DFT results

r²SCAN+D3(BJ)-ATM gives MgZn4 in C2/m a D(E) averaged from about 0.4 eV below to about 0.4 eV above EF of 0.288 states/eV per atom.
rVV10 predicts that an ultrathin sheet of MgI2 in P3m1, trigonal (number of layers: 4) has a valence band maximum below the vacuum level of 6.44 eV.
HSE06 hybrid DFT predicts that the (001) surface of NbNi4P2 in P42/mnm (8.8 Å film) has an E_vac − EF of 4.70 eV.
r2SCAN meta-GGA predicts that the (100) surface of CuNb2O6 in P-1 (3.6 Å film) (remark: not the ground state) has a specific surface energy of 0.66 J/m^2.
DFT (PBEsol) gives Ta2PbSrO7 in C2, monoclinic an electron effective mass of 0.96 m_e.
PBEsol+DMFT predicts that MnRh4NiGa2 in P4/mmm has a maximum long-time d-shell magnetic moment in the paramagnetic phase of 3.894 μ_B and a max. d-shell μ_inst of 4.014 μ_B.
DFT-LDA gives Ca_Rb in MgRb2CsBr5 in Immm, orthorhombic (1-in-8 replacement) (remark: doubtful: it includes the strain energy of another functional's geometry) an energy of substitution of 1.23 eV.
r²SCAN+D4 predicts that KAsF6 in C2/m, monoclinic (remark: doubtful) has an orientationally averaged effective hole mass (harmonic average) of 6.523 m_e.